Relaxed structures from a DFT study of interstitial H near the interface of Al2O3 on As-terminated GaAs(001)

They can include metastable forms and reference structures, such as a clean host or a free molecule. Learned potentials proposed many of the starting structures, and made any amorphous part.

A periodic cell (Al56As56Ga48H5O78, charge +1), relaxed in r2SCAN:
243
Lattice="11.3358 0 0 0 11.3358 0 -0.0883 -0.3394 31.3893" pbc="T T T"
As 9.625 3.387 0.031
As 1.587 0.934 0.205
As 1.124 6.508 0.254
As 4.648 4.551 0.409
As 10.191 9.994 0.466
H 0.12 5.417 0.564
As 6.505 6.246 0.596
As 4.934 10.097 0.724
As 6.59 0.594 0.922
Ga 11.246 2.487 1.57
Ga 8.587 5.03 1.561
Ga 11.239 8.108 1.662
Ga 2.804 5.472 1.786
Ga 5.516 2.694 1.894
Ga 2.899 11.034 1.882
Ga 5.739 8.137 2.029
Ga 8.594 10.88 2.022
As 1.42 3.857 3.066
As 9.826 6.665 3.072
As 1.403 9.525 3.122
As 9.968 1.13 3.236
As 7.143 3.897 3.235
As 4.194 1.176 3.321
As 4.148 6.836 3.319
As 7.178 9.489 3.429
Ga 11.316 5.293 4.492
Ga 5.657 5.347 4.613
Ga 0.029 10.981 4.591
Ga 8.537 2.487 4.683
Ga 2.736 2.552 4.689
Ga 8.578 8.022 4.727
Ga 2.75 8.226 4.713
Ga 5.67 11.015 4.68
As 4.232 3.939 6.04
As 9.94 3.939 6.042
As 1.357 6.705 6.013
As 9.97 9.55 6.04
As 1.388 1.061 6.068
As 7.101 1.076 6.073
As 7.062 6.705 6.095
As 4.22 9.621 6.079
Ga -0.021 2.487 7.473
Ga 5.653 2.51 7.456
Ga 2.81 5.343 7.466
Ga 8.5 5.305 7.493
Ga 0.003 8.132 7.472
Ga 5.649 8.178 7.472
Ga 2.821 11.024 7.514
Ga 8.521 10.963 7.464
As 4.254 1.108 8.894
As 9.908 1.066 8.89
As 1.404 3.903 8.881
As 7.07 3.898 8.89
As 9.905 6.748 8.886
As 4.23 6.763 8.88
As 1.41 9.553 8.883
As 7.084 9.575 8.885
Ga 2.83 2.507 10.318
Ga 8.482 2.482 10.309
Ga -0.026 5.318 10.292
Ga 5.663 5.35 10.29
Ga 8.489 8.149 10.311
Ga 2.822 8.165 10.322
Ga -0.019 10.955 10.296
Ga 5.684 11.026 10.298
As 1.407 1.04 11.681
As 9.856 3.946 11.712
As 4.25 3.955 11.71
As 1.4 6.713 11.711
As 7.091 6.733 11.739
As 4.251 9.614 11.69
As 9.881 9.564 11.736
As 7.101 1.075 11.751
Ga 11.267 2.455 13.013
Ga 5.705 2.572 13.105
Ga 11.278 8.088 13.107
Ga 5.689 8.221 13.077
Ga 2.846 11.009 13.143
Ga 2.812 5.323 13.164
Ga 8.465 5.327 13.244
Ga 8.502 10.987 13.209
As 1.37 3.776 14.439
As 9.959 1.102 14.539
As 4.275 1.194 14.483
As 4.293 6.824 14.5
As 1.386 9.501 14.463
As 7.046 9.549 14.606
As 7.051 3.89 14.687
As 9.933 6.727 14.661
Ga 11.242 5.035 15.922
Ga 2.827 8.177 15.922
Ga 0.118 10.993 15.898
Ga 5.664 11.129 15.904
Ga 2.812 2.499 15.985
Ga 5.505 5.325 16.007
Ga 8.546 2.433 16.09
Ga 8.566 8.236 16.089
As 1.939 6.058 17.028
As 3.687 10.214 17.149
As 9.571 10.171 17.127
As 1.848 0.632 17.396
As 3.734 4.342 17.431
As 7.084 6.714 17.446
As 10.126 3.592 17.523
As 7.034 1.023 17.55
H 5.935 2.105 17.724
H 1.464 6.283 18.448
Al 8.688 5.223 18.579
Al 10.015 9.876 19.394
Al 4.214 10.317 19.485
Al 6.384 7.478 19.614
O 9.737 6.12 19.675
O 10.87 8.363 19.935
O 5.077 8.82 20.006
O 5.285 0.321 20.108
O 8.387 10.166 20.117
Al 7.241 0.164 20.233
O 8.156 4.375 20.166
O 5.048 6.337 20.153
O 2.553 10.331 20.204
O 2.705 1.983 20.312
O 2.199 7.514 20.257
Al 1.456 0.585 20.449
O 5.464 3.232 20.384
Al 1.157 9.091 20.383
O 0.033 10.679 20.434
O 8.229 1.627 20.567
Al 4.416 1.803 20.608
O 0.243 1.979 20.637
Al 3.934 7.617 20.631
O 0.34 4.65 20.691
O 2.811 4.663 20.717
O 7.718 7.768 20.741
Al 7.221 3.094 20.814
Al 4.581 4.769 20.837
Al 1.553 5.914 20.817
Al 9.874 4.777 20.919
Al 9.571 7.442 20.881
Al 1.521 3.279 20.961
Al 9.96 1.666 21.286
Al 7.851 9.262 21.807
O 9.668 3.279 22.061
O 9.769 6.1 22.15
O 9.574 8.915 22.134
O 7.173 10.939 22.121
O 1.024 9.053 22.163
O 1.725 0.646 22.343
O 4.365 1.684 22.391
O 3.793 7.789 22.378
Al 10.896 10.138 22.376
O 10.079 0.407 22.508
O 4.93 4.994 22.497
O 6.975 2.899 22.609
O 1.461 6.342 22.575
O 1.542 3.463 22.956
Al 2.103 7.959 22.97
Al 3.326 0.391 23.091
O 6.685 8.546 23.147
O 4.122 10.281 23.055
Al 4.949 8.848 23.237
Al 8.568 3.053 23.413
Al 5.541 2.342 23.483
Al 1.342 1.827 23.655
Al 7.536 0.168 23.761
Al 1.412 5.064 23.791
Al 9.591 5.966 23.864
Al 4.716 5.21 24.143
O 11.197 10.342 24.178
O 8.592 1.543 24.252
O 8.52 4.547 24.302
O 6.015 0.875 24.432
O 8.718 7.373 24.447
Al 10.038 0.411 24.547
O 2.699 1.08 24.609
O 11.233 1.845 24.601
O 2.068 8.447 24.647
O 8.652 10.39 24.599
O 4.952 3.498 24.664
O 11.14 5.403 24.662
O 2.968 5.498 24.718
Al 6.722 7.7 24.793
O 4.933 8.289 24.917
O 6.218 5.953 25.006
Al 0.747 9.45 25.347
Al 9.091 8.851 25.361
Al 7.547 4.948 25.732
Al 3.459 8.967 25.812
Al 5.555 0.294 26.06
O 4.164 10.591 26.128
O 7.534 8.463 26.279
O 10.702 8.695 26.255
Al 2.7 0.5 26.398
Al 11.251 2.043 26.384
Al 4.923 3.338 26.392
O 1.823 10.239 26.414
O 10.286 0.532 26.502
Al 10.819 5.159 26.507
Al 2.808 5.858 26.506
O 8.947 5.68 26.595
O 6.656 3.754 26.731
O 4.541 1.65 26.817
O 1.636 2.021 26.764
O 6.949 -0.046 26.943
O 3.251 7.565 26.932
O 10.521 3.503 26.969
O 1.144 5.593 26.952
O 3.894 4.56 27.092
Al 7.675 8.409 28.011
Al 11.09 8.684 28.079
Al 10.317 0.303 28.271
Al 8.826 5.667 28.376
O 2.648 0.606 28.456
Al 6.869 3.511 28.549
Al 1.708 2.337 28.567
O 10.532 5.584 28.61
O 1.039 7.641 28.639
O 9.37 8.668 28.554
Al 6.934 0.144 28.655
Al 4.425 1.349 28.692
O 11.191 1.758 28.721
O 7.488 6.777 28.683
Al 2.954 7.703 28.715
O 0.17 10.325 28.676
O 8.496 4.011 28.816
O 6.246 1.926 28.888
Al 1.006 5.753 28.93
Al 10.514 3.521 29.031
Al 3.914 4.5 29.036
O 5.687 4.806 29.008
O 2.864 5.924 29.038
O 5.144 -0.228 29.054
O 8.765 0.03 29.081
O 3.451 2.807 29.06
O 0.993 3.903 29.111
O 4.877 7.742 29.221
O 7.05 9.513 29.26
O 3 9.37 29.365
Al 1.802 10.68 29.401
Al 6.022 6.447 29.669
Al 4.841 9.494 29.718
Al 8.773 9.757 29.945
H 6.883 0.439 30.856
H 2.631 1.602 31.361

A periodic cell (Al56As56Ga48H5O78, charge +1), relaxed in r2SCAN:
243
Lattice="11.3358 0 0 0 11.3358 0 -0.0883 -0.3394 31.3893" pbc="T T T"
As 9.58 3.492 0.055
As 3.587 3.505 0.247
As 1.092 6.553 0.239
As 7.536 7.35 0.313
H 0.011 5.503 0.45
As 10.225 10.043 0.593
As 0.7 0.5 0.707
As 4.81 10.137 0.662
As 6.504 0.589 0.896
Ga 8.553 5.307 1.412
Ga 11.019 2.588 1.747
Ga 2.644 5.265 1.68
Ga 5.341 2.687 1.751
Ga 0.008 8.079 1.814
Ga 5.843 8.189 1.869
Ga 2.79 10.992 1.895
Ga 8.481 10.96 2.119
As 7.028 3.991 3.002
As 4.183 6.741 3.034
As 9.812 6.696 3.131
As 1.263 3.877 3.182
As 1.399 9.509 3.25
As 4.098 1.179 3.289
As 9.819 1.179 3.369
As 7.071 9.536 3.467
Ga 5.601 5.342 4.503
Ga 8.323 2.6 4.639
Ga 11.234 5.323 4.597
Ga 2.827 8.083 4.623
Ga 2.665 2.551 4.695
Ga 8.502 8.053 4.727
Ga 5.558 11.045 4.694
Ga 11.281 10.994 4.659
As 4.184 3.96 6.004
As 1.358 6.707 6.021
As 1.331 1.067 6.093
As 6.986 1.129 6.068
As 9.81 3.945 6.052
As 6.985 6.688 6.053
As 4.166 9.567 6.053
As 9.89 9.555 6.067
Ga 5.565 2.539 7.466
Ga 11.226 2.495 7.469
Ga 2.773 5.331 7.473
Ga 8.411 5.32 7.502
Ga 11.312 8.142 7.465
Ga 5.606 8.162 7.462
Ga 2.763 10.983 7.5
Ga 8.439 11.003 7.451
As 4.189 1.092 8.88
As 9.84 1.071 8.895
As 1.343 3.898 8.871
As 6.999 3.905 8.905
As 9.86 6.75 8.869
As 4.187 6.759 8.886
As 1.357 9.55 8.899
As 7.029 9.58 8.87
Ga 2.766 2.493 10.308
Ga 8.421 2.489 10.317
Ga 11.259 5.318 10.29
Ga 5.61 5.355 10.308
Ga 2.777 8.157 10.331
Ga 8.451 8.159 10.297
Ga 5.632 11.025 10.293
Ga 11.261 10.959 10.299
As 1.357 1.036 11.685
As 4.197 3.941 11.705
As 9.81 3.943 11.715
As 1.353 6.705 11.718
As 7.054 6.739 11.734
As 4.211 9.61 11.694
As 9.837 9.56 11.739
As 7.052 1.067 11.757
Ga 11.224 2.453 13.019
Ga 5.657 2.568 13.11
Ga 11.236 8.086 13.115
Ga 5.657 8.22 13.083
Ga 2.81 11.009 13.145
Ga 2.774 5.311 13.168
Ga 8.421 5.329 13.245
Ga 8.464 10.98 13.217
As 1.337 3.766 14.443
As 9.93 1.089 14.546
As 4.236 1.19 14.496
As 4.268 6.809 14.502
As 1.362 9.492 14.461
As 7.016 9.539 14.62
As 7.013 3.885 14.691
As 9.886 6.722 14.666
Ga 11.212 5.035 15.912
Ga 2.807 8.171 15.919
Ga 0.095 10.972 15.904
Ga 5.64 11.127 15.909
Ga 2.779 2.499 16.004
Ga 5.467 5.309 16.028
Ga 8.523 2.431 16.086
Ga 8.524 8.219 16.117
As 1.895 6.069 17.024
As 9.574 10.132 17.147
As 3.69 10.186 17.159
As 1.838 0.603 17.41
As 3.68 4.351 17.45
As 7.037 1.008 17.549
As 10.121 3.579 17.508
As 7.049 6.683 17.499
H 5.94 2.091 17.748
H 1.414 6.31 18.441
Al 8.715 5.22 18.582
Al 10.097 9.837 19.4
Al 4.28 10.259 19.493
O 9.777 6.115 19.671
Al 6.445 7.398 19.721
O 10.969 8.329 19.964
O 5.116 8.742 20.044
O 5.337 0.289 20.085
O 8.475 10.153 20.122
Al 7.309 0.139 20.234
O 2.757 2.01 20.248
O 8.206 4.361 20.16
O 2.286 7.512 20.246
O 2.626 10.326 20.193
Al 1.509 0.589 20.357
O 5.508 3.246 20.41
Al 1.248 9.089 20.407
O 0.105 10.66 20.41
O 8.297 1.61 20.541
O 5.179 6.264 20.465
Al 4.47 1.795 20.552
O 0.29 1.981 20.588
O 0.396 4.658 20.637
Al 3.988 7.553 20.715
Al 7.277 3.07 20.794
O 2.876 4.709 20.817
Al 1.584 5.943 20.803
O 7.818 7.761 20.758
Al 1.57 3.287 20.92
Al 9.922 4.761 20.903
Al 9.654 7.422 20.901
Al 4.629 4.699 21.113
Al 10.02 1.663 21.264
Al 7.956 9.268 21.808
O 9.73 3.269 22.053
O 9.677 8.918 22.149
O 7.242 10.929 22.092
O 9.791 6.059 22.157
O 1.131 9.088 22.193
O 1.784 0.624 22.253
O 4.411 1.687 22.329
Al 10.999 10.147 22.393
O 10.194 0.42 22.504
O 1.379 6.417 22.535
O 3.819 7.732 22.459
O 7.04 2.891 22.574
O 4.884 4.514 22.832
O 1.515 3.452 22.879
Al 3.408 0.375 22.983
O 4.191 10.244 23.005
Al 2.134 7.967 23.064
O 6.78 8.517 23.105
Al 5.05 8.823 23.195
Al 5.475 2.594 23.408
Al 8.601 3.052 23.395
Al 1.338 1.803 23.535
Al 7.536 0.211 23.73
Al 1.355 5.068 23.686
Al 9.595 5.922 23.875
O 8.644 1.544 24.227
O -0.053 10.373 24.226
O 6.016 0.885 24.345
O 8.548 4.501 24.349
O 8.814 7.386 24.435
Al 10.068 0.424 24.515
O 2.727 1.101 24.47
O 8.705 10.41 24.541
O -0.033 1.829 24.596
Al 4.662 5.044 24.558
O 11.149 5.37 24.646
O 2.812 5.617 24.575
Al 6.871 7.629 24.739
O 2.156 8.647 24.731
O 5.014 3.304 24.923
O 5.084 8.23 24.874
O 6.345 5.915 24.98
Al 9.173 8.891 25.324
Al 0.828 9.611 25.493
Al 3.7 8.867 25.735
Al 7.55 4.877 25.81
Al 5.591 0.294 25.956
O 4.157 10.556 25.985
Al 2.876 0.673 26.17
O 7.627 8.496 26.232
O 10.772 8.757 26.31
Al -0.03 2.017 26.374
Al 2.772 5.955 26.367
O 10.312 0.527 26.495
O 4.212 5.009 26.464
Al 10.849 5.124 26.477
O 9.019 5.636 26.584
Al 4.806 3.37 26.695
O 1.769 10.576 26.671
O 4.487 1.508 26.783
O 1.716 2.008 26.752
O 6.962 -0.027 26.89
O 6.613 3.825 26.944
O 3.254 7.612 26.9
O 10.595 3.478 26.977
O 1.177 5.571 26.953
Al 7.691 8.368 27.958
Al 11.065 8.6 28.145
Al 10.312 0.294 28.264
O 3.791 3.129 28.407
Al 8.859 5.665 28.361
Al 1.734 2.38 28.526
O 7.418 6.702 28.464
Al 1.913 10.584 28.512
Al 6.945 0.139 28.601
O 10.576 5.562 28.63
O 1.096 7.617 28.628
O 9.365 8.556 28.644
Al 4.469 1.398 28.709
O 11.218 1.745 28.7
Al 6.865 3.563 28.72
Al 3.051 7.636 28.697
O 0.144 10.278 28.667
O 2.661 0.834 28.847
O 6.275 1.923 28.926
O 8.536 4.021 28.854
Al 1.071 5.729 28.895
O 5.16 -0.219 28.977
O 2.942 5.85 29.036
O 8.776 -0.037 29.084
Al 10.533 3.526 29.058
O 1.052 3.888 29.141
O 3.062 9.401 29.083
O 7.04 9.491 29.191
O 4.872 7.727 29.28
O 5.702 4.818 29.404
Al 3.94 4.455 29.633
Al 6.142 6.529 29.748
Al 4.844 9.517 29.65
Al 8.727 9.687 29.978
H 0.835 0.432 30.634
H 6.849 0.403 30.84

A periodic cell (Al56As56Ga48H5O78, net moment 1 μB), relaxed in r2SCAN:
243
Lattice="11.3358 0 0 0 11.3358 0 -0.0883 -0.3394 31.3893" pbc="T T T"
As 9.607 3.405 0.038
As 1.596 0.96 0.193
As 1.074 6.521 0.259
As 7.416 7.083 0.335
As 4.299 4.244 0.377
As 10.267 10.102 0.456
H 0.055 5.445 0.573
As 4.938 10.12 0.736
As 6.595 0.604 0.91
Ga 8.568 5.192 1.436
Ga 11.239 2.509 1.56
Ga 11.212 8.164 1.648
Ga 2.733 5.432 1.769
Ga 5.468 2.674 1.862
Ga 5.928 8.164 1.907
Ga 2.908 11.052 1.874
Ga 8.615 10.907 2.013
As 1.373 3.874 3.108
As 7.131 3.967 3.104
As 9.859 6.686 3.088
As 4.25 6.838 3.148
As 1.421 9.538 3.109
As 9.979 1.16 3.233
As 4.193 1.178 3.337
As 7.189 9.55 3.443
Ga 11.319 5.338 4.52
Ga 5.672 5.367 4.535
Ga 8.514 2.566 4.601
Ga 2.843 8.206 4.605
Ga 0.047 10.998 4.575
Ga 2.743 2.576 4.683
Ga 8.593 8.055 4.703
Ga 5.686 11.048 4.689
As 7.123 1.135 6.046
As 4.255 3.973 6.011
As 9.926 3.963 6.029
As 1.423 6.739 5.979
As 9.987 9.574 6.032
As 1.397 1.079 6.063
As 7.067 6.72 6.058
As 4.236 9.62 6.051
Ga 5.667 2.544 7.432
Ga 11.311 2.508 7.45
Ga 2.836 5.365 7.444
Ga 0.044 8.155 7.436
Ga 5.665 8.187 7.445
Ga 8.535 11.001 7.432
Ga 8.497 5.33 7.471
Ga 2.834 11.027 7.486
As 4.268 1.123 8.867
As 9.916 1.087 8.883
As 1.414 3.923 8.856
As 7.076 3.924 8.885
As 4.249 6.782 8.874
As 9.928 6.77 8.854
As 1.425 9.571 8.877
As 7.098 9.599 8.856
Ga 2.837 2.52 10.289
Ga 8.488 2.502 10.296
Ga -0.016 5.334 10.269
Ga 5.673 5.369 10.285
Ga 2.835 8.179 10.31
Ga 8.508 8.171 10.278
Ga -0.009 10.972 10.282
Ga 5.695 11.042 10.273
As 1.417 1.057 11.669
As 7.109 1.088 11.74
As 4.255 3.965 11.698
As 9.867 3.963 11.702
As 1.408 6.727 11.701
As 7.109 6.756 11.723
As 4.265 9.631 11.68
As 9.89 9.578 11.726
Ga 11.274 2.467 13.004
Ga 5.71 2.582 13.095
Ga 11.284 8.101 13.098
Ga 5.704 8.236 13.065
Ga 2.855 11.024 13.13
Ga 2.817 5.332 13.153
Ga 8.474 5.344 13.232
Ga 8.508 10.997 13.2
As 1.373 3.788 14.435
As 9.965 1.111 14.535
As 4.281 1.204 14.479
As 4.305 6.834 14.488
As 1.393 9.514 14.453
As 7.052 9.561 14.607
As 7.058 3.902 14.677
As 9.936 6.741 14.659
Ga 11.244 5.047 15.918
Ga 2.836 8.188 15.908
Ga 0.125 11.002 15.896
Ga 5.668 11.141 15.906
Ga 2.815 2.507 15.979
Ga 5.51 5.333 16.002
Ga 8.547 2.441 16.084
Ga 8.568 8.246 16.095
As 1.944 6.073 17.016
As 9.586 10.174 17.138
As 3.691 10.221 17.152
As 1.854 0.641 17.396
As 3.735 4.353 17.425
As 10.129 3.599 17.518
As 7.086 6.712 17.46
As 7.036 1.033 17.555
H 5.937 2.115 17.726
H 1.482 6.312 18.436
Al 8.685 5.209 18.597
Al 10 9.859 19.41
Al 4.197 10.303 19.497
Al 6.366 7.459 19.63
O 9.728 6.099 19.703
O 10.85 8.343 19.95
O 5.054 8.798 20.012
O 5.273 0.306 20.121
O 8.366 10.143 20.122
O 8.148 4.35 20.177
O 5.033 6.317 20.181
O 2.534 10.307 20.212
Al 7.228 0.144 20.259
O 2.689 1.958 20.337
O 2.177 7.483 20.276
O 5.45 3.218 20.405
Al 1.137 9.067 20.401
Al 1.44 0.562 20.485
O 0.02 10.657 20.452
O 8.218 1.607 20.585
Al 4.402 1.787 20.631
O 0.227 1.958 20.662
O 0.327 4.626 20.718
O 2.799 4.637 20.744
Al 3.914 7.599 20.65
Al 7.21 3.074 20.833
O 7.699 7.745 20.758
Al 4.569 4.752 20.876
Al 9.861 4.758 20.949
Al 1.541 5.886 20.855
Al 9.555 7.421 20.907
Al 1.506 3.253 20.999
Al 9.945 1.646 21.315
Al 7.829 9.238 21.826
O 9.65 3.258 22.085
O 9.554 8.895 22.145
O 7.161 10.92 22.13
O 9.751 6.079 22.178
O 1.005 9.025 22.179
O 1.709 0.624 22.37
O 4.348 1.677 22.413
O 3.768 7.771 22.394
Al 10.878 10.111 22.403
O 10.068 0.381 22.526
O 4.911 4.974 22.535
O 6.959 2.877 22.624
O 1.451 6.313 22.608
O 1.524 3.437 22.988
Al 2.081 7.933 22.998
O 4.119 10.27 23.023
Al 3.316 0.375 23.114
O 6.659 8.53 23.157
Al 4.923 8.832 23.256
Al 8.548 3.035 23.439
Al 5.527 2.328 23.51
Al 1.325 1.8 23.696
Al 7.519 0.149 23.773
Al 1.401 5.04 23.836
Al 9.572 5.941 23.9
Al 4.704 5.189 24.186
O 11.173 10.302 24.202
O 8.575 1.52 24.266
O 8.486 4.528 24.321
O 5.996 0.849 24.438
O 8.703 7.362 24.451
Al 10.018 0.38 24.58
O 2.69 1.053 24.631
O 11.214 1.803 24.637
O 8.635 10.368 24.596
O 4.957 3.478 24.701
O 11.125 5.376 24.682
O 2.043 8.417 24.671
O 2.959 5.471 24.755
Al 6.702 7.686 24.808
O 4.904 8.27 24.929
O 6.206 5.941 25.028
Al 9.073 8.835 25.373
Al 0.722 9.417 25.383
Al 7.53 4.937 25.772
Al 3.432 8.943 25.848
Al 5.542 0.271 26.073
O 4.155 10.564 26.132
O 7.511 8.478 26.267
O 10.672 8.67 26.287
Al 2.688 0.474 26.424
Al 11.217 1.995 26.436
Al 4.922 3.318 26.436
O 1.818 10.207 26.425
O 10.251 0.477 26.52
Al 10.806 5.129 26.542
O 8.958 5.659 26.584
Al 2.809 5.829 26.559
O 4.531 1.621 26.821
O 1.612 1.988 26.771
O 6.642 3.755 26.787
O 6.944 -0.056 26.947
O 10.489 3.47 26.979
O 1.14 5.548 26.964
O 3.24 7.543 26.967
O 3.925 4.561 27.129
Al 7.628 8.355 28
Al 11.05 8.624 28.123
Al 10.279 0.239 28.299
Al 8.796 5.666 28.371
O 2.628 0.563 28.452
O 7.359 6.688 28.489
Al 1.682 2.305 28.574
Al 6.849 3.499 28.614
O 10.513 5.574 28.59
O 9.324 8.561 28.595
Al 6.92 0.099 28.664
Al 4.411 1.313 28.697
O 11.153 1.713 28.696
O 1.024 7.603 28.657
O 0.146 10.273 28.689
O 8.486 4.004 28.826
Al 2.948 7.664 28.761
O 6.231 1.896 28.901
O 5.127 -0.266 29.044
O 3.426 2.771 29.003
Al 10.47 3.486 29.05
Al 0.981 5.717 28.954
O 8.734 -0.067 29.104
O 0.952 3.862 29.124
Al 3.899 4.462 29.112
O 2.834 5.878 29.052
O 5.669 4.755 29.158
O 4.83 7.685 29.297
O 6.998 9.455 29.251
O 2.983 9.342 29.386
Al 1.783 10.646 29.415
Al 6.05 6.429 29.747
Al 4.838 9.456 29.739
Al 8.713 9.64 30.005
H 6.857 0.471 30.84
H 2.658 1.621 31.352

A periodic cell (Al56As56Ga48H5O78, charge -1), relaxed in r2SCAN:
243
Lattice="11.3358 0 0 0 11.3358 0 -0.0883 -0.3394 31.3893" pbc="T T T"
As 9.624 3.422 0.041
H 2.494 1.956 0.144
As 1.081 6.526 0.25
As 3.865 3.753 0.308
As 7.475 7.184 0.33
As 1.426 0.852 0.367
H 0.04 5.449 0.497
As 10.239 10.083 0.495
As 4.9 10.133 0.737
As 6.584 0.583 0.924
Ga 8.549 5.217 1.401
Ga 11.175 2.447 1.607
Ga 2.689 5.327 1.712
Ga 11.204 8.14 1.661
Ga 5.461 2.672 1.797
Ga 5.895 8.145 1.88
Ga 2.87 11.038 1.939
Ga 8.569 10.857 2.038
As 1.315 3.844 3.135
As 7.109 3.96 3.069
As 9.839 6.664 3.098
As 4.216 6.764 3.086
As 1.405 9.489 3.15
As 9.915 1.117 3.272
As 4.198 1.183 3.338
As 7.128 9.515 3.461
Ga 5.646 5.338 4.508
Ga 11.283 5.306 4.536
Ga 8.46 2.548 4.598
Ga 2.827 8.125 4.59
Ga 0.019 10.964 4.588
Ga 2.718 2.554 4.677
Ga 8.559 8.03 4.699
Ga 5.646 11.033 4.698
As 9.883 3.933 6.038
As 4.231 3.953 6.01
As 1.395 6.701 5.995
As 9.952 9.546 6.041
As 4.203 9.574 6.041
As 1.375 1.053 6.066
As 7.086 1.114 6.06
As 7.036 6.688 6.055
Ga 5.633 2.523 7.436
Ga 11.283 2.481 7.446
Ga 2.813 5.335 7.45
Ga 0.017 8.128 7.437
Ga 5.64 8.161 7.439
Ga 8.507 10.981 7.435
Ga 8.463 5.304 7.476
Ga 2.806 10.987 7.478
As 4.238 1.092 8.866
As 9.892 1.063 8.889
As 1.388 3.894 8.861
As 7.045 3.899 8.895
As 9.9 6.743 8.858
As 4.224 6.759 8.878
As 1.397 9.545 8.883
As 7.071 9.574 8.858
Ga 2.812 2.492 10.289
Ga 8.464 2.479 10.3
Ga 5.648 5.35 10.288
Ga 11.296 5.311 10.271
Ga 2.811 8.156 10.314
Ga 8.486 8.15 10.279
Ga 11.303 10.95 10.285
Ga 5.672 11.02 10.274
As 1.395 1.034 11.673
As 7.086 1.066 11.747
As 4.231 3.943 11.698
As 9.842 3.942 11.707
As 1.383 6.705 11.708
As 7.085 6.738 11.726
As 4.243 9.61 11.684
As 9.868 9.557 11.73
Ga 11.253 2.447 13.005
Ga 5.689 2.567 13.097
Ga 11.261 8.083 13.106
Ga 5.684 8.218 13.072
Ga 2.837 11.006 13.132
Ga 2.8 5.313 13.155
Ga 8.45 5.328 13.233
Ga 8.491 10.977 13.206
As 1.355 3.77 14.432
As 9.951 1.092 14.539
As 4.261 1.19 14.481
As 4.288 6.814 14.497
As 1.381 9.494 14.455
As 7.034 9.542 14.615
As 7.035 3.891 14.681
As 9.905 6.728 14.665
Ga 11.226 5.037 15.905
Ga 2.829 8.181 15.916
Ga 0.113 10.978 15.898
Ga 5.659 11.135 15.905
Ga 2.797 2.497 15.982
Ga 5.487 5.313 16.02
Ga 8.534 2.434 16.079
Ga 8.536 8.227 16.119
As 1.918 6.067 17.012
As 9.584 10.144 17.145
As 3.701 10.203 17.159
As 1.851 0.617 17.393
As 3.699 4.344 17.435
As 7.04 1.025 17.545
As 10.122 3.595 17.505
As 7.049 6.693 17.506
H 5.943 2.111 17.719
H 1.436 6.297 18.43
Al 8.701 5.219 18.594
Al 10.041 9.852 19.415
Al 4.242 10.275 19.507
O 9.742 6.122 19.693
Al 6.397 7.406 19.723
O 10.904 8.339 19.96
O 5.071 8.747 20.022
O 5.309 0.304 20.095
O 8.409 10.145 20.118
O 8.185 4.354 20.16
O 2.237 7.504 20.238
O 2.576 10.323 20.184
Al 7.271 0.141 20.283
O 2.724 1.999 20.269
Al 1.476 0.583 20.42
O 5.479 3.261 20.422
O 5.127 6.272 20.447
Al 1.192 9.086 20.399
O 0.065 10.665 20.411
O 8.255 1.617 20.562
Al 4.441 1.809 20.577
O 0.257 1.975 20.611
O 0.358 4.642 20.631
Al 3.944 7.568 20.711
Al 7.245 3.083 20.82
O 2.844 4.692 20.812
Al 1.551 5.922 20.794
O 7.75 7.756 20.79
Al 9.89 4.771 20.931
Al 9.599 7.432 20.921
Al 1.533 3.277 20.955
Al 4.596 4.713 21.133
Al 9.984 1.671 21.29
Al 7.875 9.25 21.86
O 9.696 3.28 22.07
O 9.609 8.916 22.146
O 7.209 10.934 22.115
O 9.747 6.071 22.177
O 1.065 9.065 22.175
O 1.767 0.635 22.292
O 4.394 1.718 22.346
O 3.766 7.734 22.445
Al 10.934 10.136 22.4
O 10.14 0.412 22.497
O 1.333 6.378 22.515
O 7.013 2.922 22.597
O 4.859 4.565 22.846
O 1.481 3.454 22.902
O 4.161 10.266 22.926
Al 3.403 0.404 23.025
Al 2.073 7.925 23.031
O 6.684 8.537 23.159
Al 4.943 8.828 23.266
Al 5.452 2.612 23.448
Al 8.575 3.075 23.426
Al 1.342 1.808 23.596
Al 1.317 5.074 23.72
Al 7.519 0.235 23.75
Al 9.551 5.957 23.906
O 8.638 1.559 24.238
O 11.206 10.341 24.199
O 6.015 0.953 24.355
O 8.503 4.532 24.36
O 2.747 1.134 24.503
O 8.763 7.416 24.453
Al 10.046 0.418 24.563
O -0.043 1.805 24.628
Al 4.607 5.082 24.583
O 2.769 5.63 24.596
O 8.656 10.422 24.562
O 11.109 5.394 24.658
O 2.064 8.512 24.679
Al 6.745 7.684 24.816
O 4.928 3.338 24.931
O 4.931 8.261 24.936
O 6.295 5.951 25.011
Al 9.121 8.902 25.359
Al 0.779 9.538 25.421
Al 7.516 4.915 25.829
Al 3.49 9.021 25.815
Al 5.614 0.38 25.99
O 4.249 10.615 25.951
Al 2.853 0.572 26.207
O 7.564 8.53 26.259
O 10.732 8.767 26.309
Al -0.033 1.992 26.426
Al 2.747 6.043 26.402
O 1.907 10.376 26.409
O 10.301 0.504 26.514
O 4.175 5.061 26.484
Al 10.831 5.145 26.508
O 8.994 5.654 26.603
Al 4.747 3.404 26.711
O 4.479 1.544 26.819
O 1.713 1.932 26.777
O 6.992 0.06 26.913
O 6.585 3.816 26.911
O 10.597 3.487 26.952
O 1.152 5.621 26.968
O 3.175 7.702 26.968
Al 7.696 8.404 27.988
Al 11.11 8.703 28.147
Al 10.324 0.304 28.301
O 3.742 3.168 28.415
Al 8.841 5.681 28.389
Al 1.769 2.401 28.524
O 7.42 6.742 28.492
Al 6.95 0.144 28.633
O 10.56 5.537 28.642
O 9.385 8.617 28.605
Al 4.463 1.41 28.72
O 11.212 1.778 28.675
Al 6.844 3.574 28.691
O 1.05 7.64 28.689
O 0.211 10.356 28.707
Al 2.972 7.732 28.766
O 2.69 0.889 28.937
O 8.506 4.033 28.854
Al 1.052 5.756 28.933
O 5.153 -0.219 28.99
O 6.249 1.945 28.957
O 2.92 5.913 29.043
O 8.777 -0.005 29.101
Al 10.542 3.535 29.07
O 1.065 3.9 29.139
O 7.056 9.519 29.215
O 5.683 4.86 29.273
O 4.848 7.786 29.281
O 2.973 9.448 29.376
Al 3.944 4.532 29.593
Al 1.791 10.777 29.56
Al 6.096 6.547 29.741
Al 4.812 9.548 29.729
Al 8.743 9.701 29.998
H 6.864 0.43 30.855
